According to optB86b-vdW, As$_2$Se$_3$ (arsenic selenide) [No. 164] (+1.6% biaxial strain in the (0001) plane) has a lowest zone-center optical phonon frequency (negative if imaginary) of 58.89 cm^-1.

At the PBEsol level, Sn$_2$CGe [No. 186] (-2.4% biaxial strain in the (10-10) plane) shows a lowest zone-center optical phonon frequency (negative if imaginary) of 31.05 cm^-1.

According to r2SCAN, TaTi$_2$SiC$_4$ [No. 156] has a lowest zone-center optical phonon frequency (negative if imaginary) of 81.22 cm^-1.

At the r2SCAN level, CaCd2Zn2Te5 [R3m] shows a lowest zone-center optical phonon frequency (negative if imaginary) of 11.70 cm^-1.

According to r2SCAN, TiNi$_2$Si [No. 225] has a lowest zone-center optical phonon frequency (negative if imaginary) of 113.1 cm^-1.

According to HSE06, ordered BeS$_{0.5}$Se$_{0.5}$ [No. 115] (at 1.5 GPa) has a lowest zone-center optical phonon frequency (negative if imaginary) of 193.0 cm^-1.

According to PBEsol, HfVSn [No. 139] has a lowest zone-center optical phonon frequency (negative if imaginary) of 76.47 cm^-1.

At the MACE-MPA-0 (machine-learned potential) level, Y3NiLi2Al3 [P-62m] shows a lowest zone-center optical phonon frequency (negative if imaginary) of 96.77 cm^-1.

At the r2SCAN level, zinc silicate-III (-0.5% biaxial strain in the (010) plane) shows a lowest zone-center optical phonon frequency (negative if imaginary) of 67.71 cm^-1, an average electronic part of the relative permittivity of 3.004 and a directionally averaged long-wavelength refractive index of 1.733. Experiment gives unstrained Zn2SiO4 (willemite, R-3) a refractive index of 1.69 (at 589 nm).

At the r2SCAN level, Ga$_2$Al$_4$PNAs$_4$ [No. 8] (+4.5% shear strain between [001] and [010]) shows a lowest zone-center optical phonon frequency (negative if imaginary) of 81.72 cm^-1.

According to HSEsol, LaNiO2 [P4/mmm] (-0.8% biaxial strain in the (001) plane) (remark: doubtful) has a lowest zone-center optical phonon frequency (negative if imaginary) of -192.6 cm^-1.

According to MACE-MPA-0 (machine-learned potential), W$_4$Ru [No. 139] has a lowest zone-center optical phonon frequency (negative if imaginary) of 82.48 cm^-1.

According to PBEsol, RhNiCu2 [Pmm2] has a lowest zone-center optical phonon frequency (negative if imaginary) of 121.2 cm^-1.

According to r2SCAN, HfWSi [No. 62] has a lowest zone-center optical phonon frequency (negative if imaginary) of 100.4 cm^-1.

At the r2SCAN level, CaHgI2 [R-3m] (+1.5% biaxial strain parallel to (11-20)) shows a lowest zone-center optical phonon frequency (negative if imaginary) of 14.53 cm^-1, an average electronic part of the relative permittivity of 3.498 and a directionally averaged long-wavelength refractive index of 1.870.

According to PET-OMat-S+D3(BJ) (machine-learned potential), ordered Ga$_{2.5}$Al$_{0.5}$NP$_2$ [No. 156] (+1.6% biaxial strain in the (11-20) plane, other dimensions held) has a lowest zone-center optical phonon frequency (negative if imaginary) of 49.59 cm^-1.

According to PBEsol, ordered CdSnP$_{1.5}$Sb$_{0.5}$ [No. 5] (+4.5% biaxial strain in the (010) plane, other dimensions held) has a lowest zone-center optical phonon frequency (negative if imaginary) of 52.70 cm^-1.

At the r2SCAN level, Hf$_2$ZnN [No. 166] shows a lowest zone-center optical phonon frequency (negative if imaginary) of 112.7 cm^-1.

According to GFN1-xTB (tight binding), Pb$_3$SnSeTe$_3$ [No. 123] has a lowest zone-center optical phonon frequency (negative if imaginary) of -70.61 cm^-1.

At the PET-MAD-S 1.6 (machine-learned potential) level, InB$_3$N$_4$ [No. 6] shows a lowest zone-center optical phonon frequency (negative if imaginary) of 145.9 cm^-1.

According to PET-OMat-S+D3(BJ) (machine-learned potential), MgGeO$_3$ (magnesium metagermanate) [No. 51] has a lowest zone-center optical phonon frequency (negative if imaginary) of -77.60 cm^-1.

According to EAM (force field), WAg$_5$ [No. 155] has a lowest zone-center optical phonon frequency (negative if imaginary) of 68.55 cm^-1.

According to r2SCAN, K$_2$CaPbBr$_6$ [No. 146] has a lowest zone-center optical phonon frequency (negative if imaginary) of 40.07 cm^-1.

At the PBEsol level, Ca2La2O2S3 [C2/m] (remark: doubtful: it relaxed to a cell whose proportions differ from the given one's by over 8%) shows a lowest zone-center optical phonon frequency (negative if imaginary) of 83.86 cm^-1, an average electronic part of the relative permittivity of 5.009 and a directionally averaged long-wavelength refractive index of 2.238.